Calculations on Ca3PdPt2 (Cmmm) with r²SCAN yield a reflectance (λ = 450 nm) of 57 %, a reflectance (λ = 550 nm) of 68 %, a reflectance (λ = 633 nm) of 73 % and a reflectance (λ = 650 nm) of 73 %.
Calculations on Y2Zn intermetallic (Pnma) with r²SCAN yield a reflectance (λ = 450 nm) of 48 %, a reflectance (λ = 550 nm) of 54 %, a reflectance (λ = 633 nm) of 57 % and a reflectance (λ = 650 nm) of 58 %.
Calculations on Zr2CrCoIr2Al2 (P-4m2) with r²SCAN yield a reflectance (λ = 450 nm) of 48 %, a reflectance (λ = 550 nm) of 46 %, a reflectance (λ = 633 nm) of 46 % and a reflectance (λ = 650 nm) of 46 %.
Calculations on Rh2AuZn8 intermetallic (C2/m) with r²SCAN yield a reflectance (λ = 450 nm) of 50 %, a reflectance (λ = 550 nm) of 56 %, a reflectance (λ = 633 nm) of 60 % and a reflectance (λ = 650 nm) of 60 %.
With r²SCAN, we obtain for Ta2ZnAl intermetallic (Amm2) a reflectance (λ = 450 nm) of 47 %, a reflectance (λ = 550 nm) of 52 %, a reflectance (λ = 633 nm) of 50 % and a reflectance (λ = 650 nm) of 50 %.
Calculations on Ba2In2Sb2P (P-1) with r2SCAN+rVV10 yield a reflectance (λ = 450 nm) of 47 %, a reflectance (λ = 550 nm) of 46 %, a reflectance (λ = 633 nm) of 45 % and a reflectance (λ = 650 nm) of 45 %.
With r²SCAN, we obtain for Mg4Ir2Au intermetallic (I4/mmm) a reflectance (λ = 450 nm) of 51 %, a reflectance (λ = 550 nm) of 51 %, a reflectance (λ = 633 nm) of 54 % and a reflectance (λ = 650 nm) of 54 %.
With r²SCAN, we obtain for Ta2NbRh intermetallic (P4/mmm) a reflectance (λ = 450 nm) of 56 %, a reflectance (λ = 550 nm) of 63 %, a reflectance (λ = 633 nm) of 65 % and a reflectance (λ = 650 nm) of 66 %.
Calculations on Ta3V2W4 intermetallic (P-3m1) with r²SCAN yield a reflectance (λ = 450 nm) of 55 %, a reflectance (λ = 550 nm) of 57 %, a reflectance (λ = 633 nm) of 58 % and a reflectance (λ = 650 nm) of 58 %.
Calculations on Sr3Zn2In4 intermetallic (C2/m) with r²SCAN yield a reflectance (λ = 450 nm) of 51 %, a reflectance (λ = 550 nm) of 55 %, a reflectance (λ = 633 nm) of 58 % and a reflectance (λ = 650 nm) of 58 %.
Calculations on Pd3Cu intermetallic (I4/mmm) with r²SCAN yield a reflectance (λ = 450 nm) of 63 %, a reflectance (λ = 550 nm) of 65 %, a reflectance (λ = 633 nm) of 69 % and a reflectance (λ = 650 nm) of 69 %.
Calculations on NiPd3 intermetallic (Pmm2) with r²SCAN yield a reflectance (λ = 450 nm) of 61 %, a reflectance (λ = 550 nm) of 64 %, a reflectance (λ = 633 nm) of 67 % and a reflectance (λ = 650 nm) of 67 %.
With r²SCAN, we obtain for ScZn8 intermetallic (I4/mmm) a reflectance (λ = 450 nm) of 68 %, a reflectance (λ = 550 nm) of 71 %, a reflectance (λ = 633 nm) of 75 % and a reflectance (λ = 650 nm) of 76 %.
Calculations on CuIn2AsS2 (I-4m2) with r²SCAN yield a reflectance (λ = 450 nm) of 28 %, a reflectance (λ = 550 nm) of 28 %, a reflectance (λ = 633 nm) of 26 % and a reflectance (λ = 650 nm) of 25 %.
With r²SCAN, we obtain for TaCuSi (Pnma) a reflectance (λ = 450 nm) of 47 %, a reflectance (λ = 550 nm) of 48 %, a reflectance (λ = 633 nm) of 47 % and a reflectance (λ = 650 nm) of 48 %.
With r²SCAN, we obtain for La2RuZn intermetallic (Amm2) a reflectance (λ = 450 nm) of 56 %, a reflectance (λ = 550 nm) of 55 %, a reflectance (λ = 633 nm) of 58 % and a reflectance (λ = 650 nm) of 58 %.
Calculations on VMnCo2 (P4/mmm) with r²SCAN yield a reflectance (λ = 450 nm) of 61 %, a reflectance (λ = 550 nm) of 61 %, a reflectance (λ = 633 nm) of 61 % and a reflectance (λ = 650 nm) of 61 %.
Calculations on LaIrIn2 intermetallic (Cmcm) with r²SCAN yield a reflectance (λ = 450 nm) of 50 %, a reflectance (λ = 550 nm) of 50 %, a reflectance (λ = 633 nm) of 51 % and a reflectance (λ = 650 nm) of 52 %.
With r²SCAN, we obtain for PdIn2 intermetallic (Fm-3m) a reflectance (λ = 450 nm) of 69 %, a reflectance (λ = 550 nm) of 53 %, a reflectance (λ = 633 nm) of 71 % and a reflectance (λ = 650 nm) of 74 %.
Calculations on Y3Rh2In3 (P-62m) with r²SCAN yield a reflectance (λ = 450 nm) of 47 %, a reflectance (λ = 550 nm) of 51 %, a reflectance (λ = 633 nm) of 59 % and a reflectance (λ = 650 nm) of 60 %.
With r²SCAN, we obtain for PaSc3Tc3 intermetallic (R3m) a reflectance (λ = 450 nm) of 56 %, a reflectance (λ = 550 nm) of 55 %, a reflectance (λ = 633 nm) of 56 % and a reflectance (λ = 650 nm) of 56 %.
With r2SCAN+rVV10, we obtain for Tl3Ca2CeSe6 (thallium calcium cerium selenide) (C2/m) a reflectance (λ = 450 nm) of 21 %, a reflectance (λ = 550 nm) of 22 %, a reflectance (λ = 633 nm) of 27 % and a reflectance (λ = 650 nm) of 26 %.
With r²SCAN, we obtain for CaPd2Bi2 intermetallic (P21/m) a reflectance (λ = 450 nm) of 40 %, a reflectance (λ = 550 nm) of 44 %, a reflectance (λ = 633 nm) of 50 % and a reflectance (λ = 650 nm) of 52 %.
With r²SCAN, we obtain for Rh2Ir (I4/mmm) a reflectance (λ = 450 nm) of 77 %, a reflectance (λ = 550 nm) of 82 %, a reflectance (λ = 633 nm) of 80 % and a reflectance (λ = 650 nm) of 80 %.
With r²SCAN, we obtain for Sc2Co2In intermetallic (Cmmm) a reflectance (λ = 450 nm) of 50 %, a reflectance (λ = 550 nm) of 50 %, a reflectance (λ = 633 nm) of 50 % and a reflectance (λ = 650 nm) of 51 %.
With r²SCAN, we obtain for LaHfZrN3 (lanthanum hafnium zirconium nitride) (P21/m) a reflectance (λ = 450 nm) of 27 %, a reflectance (λ = 550 nm) of 26 %, a reflectance (λ = 633 nm) of 28 % and a reflectance (λ = 650 nm) of 31 %.
Calculations on Sr3Au4Zn2In2 (P-3m1) with r²SCAN yield a reflectance (λ = 450 nm) of 51 %, a reflectance (λ = 550 nm) of 56 %, a reflectance (λ = 633 nm) of 62 % and a reflectance (λ = 650 nm) of 62 %.
With r²SCAN, we obtain for CaPdAlGe2 (I-4m2) a reflectance (λ = 450 nm) of 49 %, a reflectance (λ = 550 nm) of 45 %, a reflectance (λ = 633 nm) of 45 % and a reflectance (λ = 650 nm) of 46 %.
Calculations on RuIr2 intermetallic (Immm) with r²SCAN yield a reflectance (λ = 450 nm) of 75 %, a reflectance (λ = 550 nm) of 75 %, a reflectance (λ = 633 nm) of 76 % and a reflectance (λ = 650 nm) of 76 %.
With r²SCAN, we obtain for LuPdCuCd intermetallic (F-43m) a reflectance (λ = 450 nm) of 29 %, a reflectance (λ = 550 nm) of 69 %, a reflectance (λ = 633 nm) of 85 % and a reflectance (λ = 650 nm) of 86 %.
With r²SCAN, we obtain for ScZr5Ru6 intermetallic (Cmmm) a reflectance (λ = 450 nm) of 47 %, a reflectance (λ = 550 nm) of 48 %, a reflectance (λ = 633 nm) of 55 % and a reflectance (λ = 650 nm) of 55 %.
Calculations on SrLaNi2Sn4 intermetallic (Amm2) with r²SCAN yield a reflectance (λ = 450 nm) of 44 %, a reflectance (λ = 550 nm) of 44 %, a reflectance (λ = 633 nm) of 46 % and a reflectance (λ = 650 nm) of 46 %.